Calculated properties

| Crystal | System | Functional | Remark | avg. Nb Born effective charge (BEC, aa component) [e] | Average Born effective charge of Nb along the b axis [e] | Average c-axis Born charge of niobium [e] | avg. In Born effective charge (BEC, aa component) [e] | Average Born effective charge of In along the b axis [e] | Average c-axis Born charge of indium [e] |
|---|---|---|---|---|---|---|---|---|---|
| perovskite SrHfO3 with 1 In_Hf and 1 Nb_Hf substitutions in 8 formula units | most stable configuration found, fully relaxed, P-1 symmetry, pseudocubic a ≤ b ≤ c | PBEsol on r²SCAN+rVV10 geometries | not checked against measurements | 7.16 | 7.19 | 6.53 | 3.65 | 3.62 | 4.14 |